Crystal & Symmetry & Case & Theory & Remark & Result \\
\hline
bare (110) surface of GaAs & - & etch step *GaCl + HCl(g) → *GaCl-Cl + H (on 1 As), where Cl is shared with Ga (HCl splitting its H-Cl bond; once the site has reacted with 1 HCl), 1.35 nm² cell & RPBE//r2SCAN+rVV10 & not checked against measurements; a barrierless path may exist; a higher saddle may lie on the way; a lower path may exist; the molecule first splits at other atoms; the saddle covers only a later part of the step; the saddle covers only part of the step & back-reaction barrier 0.18 eV \\
ordered Hf0.5Zr0.5O2 & Pc & oxygen monovacancy neighboring a hydrogen interstitial defect (V_O–H_i), on the O site with 1 Hf + 2 Zr neighbours at a mean 2.11 Å, net spin 1 μB at charge -2 and 0 μB at charge -3 & HISS & a lower electronic state was found; such barriers missed their lab check, and real ones can be far lower & classical electron capture barrier at charge -2 from the configuration coordinate diagram 0.11 eV; Marcus barrier for electron capture in charge state -2 0.11 eV \\
amorphous In-Ga-O with In:Ga = 1:2 & - & O atom (bonded to 4 In at 2.13 to 2.38 Å), defect-free, quenched sample 4 & r2SCAN & such values missed their lab check; a learned potential made the glass & ¹⁷O NMR quadrupolar coupling parameter C_Q 2.91 MHz; quadrupolar asymmetry 0.83 \\
CuI on Al-terminated theta-phase CuAl2(001) with a preadsorbed CH3CH(CH2)CH3 density of 3.4 × 10¹⁴ cm⁻² & - & 1.46 nm² cell & r2SCAN+rVV10//rev-vdW-DF2 & the same calculation in rev-vdW-DF2 missed its lab check on clean surfaces; the surface itself rearranges & energy of adsorption (negative = exothermic) -3.66 eV; change in E_ads with respect to the pristine surface (positive = less strongly bound) -0.15 eV \\
hydroxylated hexagonal La2O3(0001) with a surface OH concentration of 10.0 × 10¹⁴ cm⁻² & - & surface O atom (bonded to H and 2 La, and to Hf of the adsorbate; 0.1 Å below the adsorbate-free surface's top heavy atom) beside the adsorbed product of the step O-Hf(C5H5)(NMe2)2* + H2O → O-Hf(C5H5)(NMe2)(OH)* + HNMe2 (earlier: HfCp(NMe2)3 binds at O-H and loses NMe2 as HNMe2), coverage 0.83 per nm² & r2SCAN ΔSCF on r2SCAN+rVV10 geometries & its lab check passed, but had no case like this; one of several forms of this termination; the surface is metastable, as it has a lower form; the substrate's O line converged slowly; the product may have lower forms & initial-state contribution to the substrate-referenced oxygen 1s binding-energy shift 1.58 eV \\
wurtzite ZnO & P63mc & Li on Zn's site next to Mg on Zn's site, charge 0, spin 1/2, about Cs symmetry, nucleus: Zn with 4 O at 1.93 to 2.02 Å, 2.02 Å from the atom with the most spin & DD-PBE0 on HSE06 geometries & the isotropic part lacks core polarization & ⁶⁷Zn isotropic hyperfine interaction A_iso -19.6 MHz; ⁶⁷Zn dipolar hyperfine coupling T (A∥ = a_iso + 2T) 2.55 MHz \\
a 3-atom Sb cluster on bare C54-TiSi2(001) & - & lowest form found, including any reaction with the surface & RPBE & the same calculation in r2SCAN+rVV10 missed its lab check; it reacts with the surface, and a lower structure may well be missing; the thin slab distorts; the surface is metastable, as it has a lower form & −E_form per atom of the adsorbed cluster, relative to isolated adatoms (positive = stable) -0.32 eV; binding energy per atom relative to free atoms (positive = bound) 3.09 eV \\
the reactant complex of the gas-phase ligand exchange Ir(hfac)(CO)2 + AlCl3 → IrCl(CO)2 + Al(hfac)Cl2 & - & singlet; hfac: hexafluoroacetylacetonate & ωB97X-D3(BJ) & - & iridium–oxygen distance for the bond that the reaction cleaves 2.10 Å; bond order (Mayer) of the Ir–O bond broken on going from reactants to products 0.61; aluminum–chlorine distance for the bond that the reaction cleaves 2.12 Å; bond order (Mayer) of the Al–Cl bond broken on going from reactants to products 1.10; Ir–Cl distance (bond formed in the reaction) 3.12 Å; Mayer bond order of the Ir–Cl bond formed in the reaction 0.10 \\
interstitial H near the interface of Al2O3 on In-terminated InAs(001) & - & 7.1 Å into the InAs from interface 1, the upper cation-terminated (001) face of InAs against Al2O3, bonded to 1 As at charge +1, bonded to 1 In at charge -1 & HSE06 & one site in one model; this method missed its lab check & a_iso (115In, atom with the most spin, q = 0) 3389.2 MHz \\
ZrN & Fm-3m & in shear on (111) along [-1-12], other stresses relaxed & r2SCAN & past the first instability in r2SCAN & energy increase ΔE relative to the unsheared crystal at 21% shear strain 248.9 meV/atom; energy increase ΔE relative to the unsheared crystal at 22.8% shear strain 284.1 meV/atom; energy increase ΔE relative to the unsheared crystal at 24.5% shear strain 315.5 meV/atom; energy increase ΔE relative to the unsheared crystal at 26.2% shear strain 347.5 meV/atom; energy increase ΔE relative to the unsheared crystal at 28% shear strain 378.0 meV/atom \\
InGaZnO4 & P2/m & Li on Zn's site next to W on In's site, Ga and Zn ordered in rows, charge +1, spin 1/2, on the In site with 6 O at a mean 2.19 Å, about C1 symmetry, nucleus: Zn with 4 O at 1.94 to 2.06 Å, 3.51 Å from the atom with the most spin & PBEsol on HSE06 geometries & sensitive to the k-mesh; the isotropic part lacks core polarization & ⁶⁷Zn isotropic hyperfine interaction A_iso 3.73 MHz; ⁶⁷Zn dipolar hyperfine coupling T (A∥ = a_iso + 2T) 0.29 MHz \\
1T-HfS2 & P-3m1 & Ti on Hf's site & r2SCAN+rVV10 with HSE06 band edges & such peaks were too low in GaN; this method missed its lab check on levels & vertical emission energy for radiative hole capture by the -1 state 1.21 eV \\
pristine cobalt (0001) substrate & - & Hf atom (bonded to 4 I, and to 3 Co of the surface) of intact adsorbed HfI4, coverage 1.19 per nm² & r2SCAN ΔSCF on r2SCAN+rVV10 geometries & its lab check passed, but had no case like this; its calibration, in a metal, may not carry over; about the mean of a spin-split line; less sure for a transition metal in a compound & Hf 4f7/2 BE (vs. EF, one-point calibration to experiment) 15.48 eV \\
layered hexagonal (held flat) ZnO with Li on 16.7% of the cation sites and Sc on 16.7% of the cation sites & - & stress-free, one quasi-random Zn32Li8Sc8O48 cell & PBEsol & not checked against measurements & lattice constant a 3.454 Å; lattice constant c 4.408 Å \\
reaction Ru(Me-amd)2(CO)2* + H* → Ru(Me-amd)(CO)2* + HMe-amd* on Ru/Si-terminated CsCl-type RuSi(110) & - & HMe-amd: N,N'-dimethylacetamidine, Me-amd: N,N'-dimethylacetamidinate & RPBE//rev-vdW-DF2 & this method puts whole depositions too far uphill & surface reaction energy ΔE, each adsorbate in its own cell -2.22 eV \\
[La(C10H12N2O8)(H2O)3]⁻(aq) & - & roughly capped square antiprismatic, singlet, ligand bound by 2 amine N and 4 carboxyl O; ligand, in any protonation state: ethylenediaminetetraacetate & ωB97M-V/SMD//B3LYP-D4 with 12 explicit outer waters & - & total IAO charge on the outer water molecules -0.31 e \\
MgO & Fm-3m & N on O's site, net spin 2 μB at charge +1 and 1 μB at charge 0 & r2SCAN + one-dimensional multiphonon theory with HSE06 coupling & from an extrapolated curve; such values missed their lab check badly, and real capture can be far faster & direct MPE hole capture cross section at 300 K (initial charge 0) 1.8e-15 cm² \\
3C-SiC & F-43m & carbon-site rhodium (RhC), charge +1 & PBEsol (partly with r2SCAN force constants) + T-matrix & not checked against measurements; the defect's scattering is probably a little low; a charged defect's resonance can depend on the cell's size; from a small supercell, whose images affect the defect strongly & lowest resonance frequency of phonon scattering from scattering phase shifts, sharp and broad resonances alike 2.8 THz \\
polar orthorhombic (Pca21) HfO2 with Sr on 3.12% of the cation sites and Mo on 3.12% of the cation sites & - & stress-free, one quasi-random Hf30SrMoO64 cell, uniform polarization reversal with the polar and spacer layers swapping roles & r2SCAN+rVV10 & - & average relative displacement of anions and cations on polarization reversal 0.568 Å; effective charge per anion over the polarization reversal path -1.95 e \\
α-cristobalite SiO2(101) surface with 4.9 single silanol groups per nm² & - & loss peak (mostly the O-H stretch of weakly hydrogen-bonded OH bonded to Si; the higher in wavenumber of 2 such) in the infrared difference spectrum (after less before, reacting groups only, field normal to the surface, 20 cm-1 line width) of the step O-H* + SiMe2(NMe2)2 → O-SiMe2(NMe2)* + HNMe2, 1.6 nm² cell & r2SCAN+rVV10 & not checked against measurements; the product may have lower forms & loss of infrared intensity per cell, expressed as that of a single line of equal height 8.4 km/mol \\
Si & - & substitutional aluminum neighboring substitutional tellurium (AlSi–TeSi), net spin 0 μB at charge +1 and 1 μB at charge 0 & DD-r2SCAN & depends on the cell's size & (+1/0) CTL above the VBM 1.01 eV; (+1/0) CTL below the CBM 0.14 eV \\
heavily doped β-Ga2O3 (C2/m) in which Nb occupies 1.67% of the Ga positions (N_Nb = 6.3×10²⁰ cm⁻³) & - & periodic array of neutral dopants, site beside 6 O, at the undoped r2SCAN lattice, site symmetry m, no spin-orbit coupling & r2SCAN & the same calculation in HSE06 missed its lab check; dopant states pin the Fermi level, so the carrier count is an estimate & rigid-band optical effective mass of the undoped host along the a axis at the same electron density 0.383 m0; m*_opt along b (rigid-band model of the undoped host at the same electron density) 0.378 m0; m*_opt ⊥ ab (rigid-band model of the undoped host at the same electron density) 0.368 m0 \\
fluorinated monoclinic HfO2(001), with 7.6 bridging F per nm², then modified (added HF: 0.9 per nm²) & - & recoil ejection of HfF from the surface, kick along the outward normal to the group HfF as a whole, which has 4 Hf-O and 2 Hf-F bonds to the surface and whose Hf lies 1.74 Å below the highest atom, 1.06 nm² cell at 0 K, one trajectory after a recoil of 14.12 eV, the departing fragment being the kicked atoms with any ligands that hung on them, less any that have broken away & r2SCAN molecular dynamics & may be off, as the trajectory didn't conserve energy well & peak force opposing the fragment's departure 5.17 eV/Å; elevation gain of the outgoing fragment where the pull-back force peaks 1.75 Å \\
Nb at the Cu Σ11 (113) symmetric tilt GB with [1-10] tilt axis (fcc) & - & one solute atom per 0.85 nm² & r2SCAN & only its sign was checked against measurements & Rice-Wang strengthening energy per solute atom (positive = strengthening, negative = embrittling), solute left at its as-cleaved site 0.83 eV; change in work of separation per unit area (solute left in its as-cleaved position) 0.16 J/m² \\
B on Si's site with added H near the interface of pseudomorphic Si0.75Ge0.25 on Si(001) & - & 3.4 Å into the Si from interface 1 & r2SCAN & one site in one model; not checked against measurements & binding energy (positive if bound) relative to interstitial H 6.8 Å into the Si (Fermi level at the VBM of Si0.75Ge0.25) 0.87 eV; binding energy (positive if bound) relative to interstitial H 6.8 Å into the Si (Fermi level at mid-gap of Si0.75Ge0.25) 0.87 eV; binding energy (positive if bound) relative to interstitial H 6.8 Å into the Si (Fermi level at the CBM of Si0.75Ge0.25) 0.33 eV \\
free-standing (111) slab of monoclinic (P21/c) ZrO2 with 6 cation layers & - & bare, doped with 1 Ti for Zr per 49 Å² cell, dopants in the outermost cation layer & PBEsol on r2SCAN+rVV10 geometries & not checked against measurements & solution energy relative to rutile TiO2 and monoclinic ZrO2 -0.032 eV per Ti; change in vacuum-level offset upon doping (face nearer the dopants minus far face) 0.28 eV \\
amorphous Si2N2O surface bearing 1.7 NH2 groups, 3.4 OH groups and 3.4 NH groups per square nanometer & - & etch step (*NH)2(*O)Si(OH) + HF(g) + NH3(g) → (*NH)(*O)SiF(OH) + *NH2 + NH3(g) (HF breaking the Si-N back bond, with NH3 as the proton's relay), at the Si that starts bonded to O at 1.62, O at 1.66, N at 1.70 and N at 1.73 Å, whose 1.73 Å bond breaks, 1.18 nm² cell & transition-state theory on HSE06-D3(BJ)//r2SCAN+rVV10 & r2SCAN+rVV10 missed its lab check on barriers; a higher saddle may lie on the way; a proton is already shared or passed in the adsorbed state; its edge-sharing tetrahedra may be unusually reactive; one patch of a glass that a learned potential made; one site of one small amorphous model; the surface is metastable, as it has a lower form & log₁₀ of the surface reaction rate constant k (s⁻¹) from the adsorbed state at 25 °C -8.2; log₁₀ of the surface reaction rate constant k (s⁻¹) from the adsorbed state at 250 °C 0.9; log₁₀ of the surface reaction rate constant k (s⁻¹) from the adsorbed state at 600 °C 5.7 \\
fragmentation of surface-bound AlH(CH3)2 into surface-bound AlH(CH3) and CH3 on aluminum-terminated RuAl(100) with 14.9 predeposited aluminum atoms per square nanometer & - & 1.07 nm² cell & harmonic transition-state theory on rev-vdW-DF2 & this method missed its lab check on clean surfaces' barriers; the barrier may be too high, as the path starts above the reactants' lowest state; the layer is metastable; further bonds break past the saddle & log₁₀ of the forward rate constant kf (s⁻¹) at 200 °C 7.0; log₁₀ of the forward rate constant kf (s⁻¹) at 300 °C 7.8; log₁₀ of the forward rate constant kf (s⁻¹) at 400 °C 8.4; log10 of the backward rate constant in site⁻¹ s⁻¹ at 300 °C and unit coverages 7.0; log10 of the reactive sticking coefficient at 300 °C 0.0 \\
PF3* → PF2* + F* on the Mo/Si-terminated (110) surface of tetragonal MoSi2 & - & - & optB88-vdW//rev-vdW-DF2 & not checked against measurements & surface reaction energy ΔE, each adsorbate in its own cell 0.22 eV \\
TaB2 & P6/mmm & interstitial Li & PBEsol on r2SCAN geometries & not checked against measurements; it pushes an atom of B off its site & dissolution energy of Li, referenced to bulk Li 6.09 eV \\
bixbyite-phase In2O3(111) after hydroxylation, with 3.4 OH/nm² in bridging positions & - & C atom (in C5HF6O2; bonded to 3 F and C; C-F 1.32 to 1.35 Å, C-C 1.55 Å) of reacted hexafluoroacetylacetone (enol) (split into C5HF6O2 (on In) and H (on O)), coverage 0.56 per nm² & r2SCAN ΔSCF on r2SCAN+rVV10 geometries & not checked against measurements; other products may be lower & initial-state part of the C 1s shift (relative to C bonded to 3 F and C in gaseous Hhfac, 1.34, 1.34, 1.34 and 1.52 Å from its heavy neighbours) -1.13 eV \\
R-type GaSe bilayer shifted halfway from AbbA BccB to AbbA CaaC stacking & - & at -4% biaxial strain, sites lettered from the bottom, anions in capitals & LDA & not checked against measurements & sliding energy measured from the AbbA BccB registry 10.94 meV per unit cell; vdW gap d_vdW (atomic plane to atomic plane) 3.315 Å \\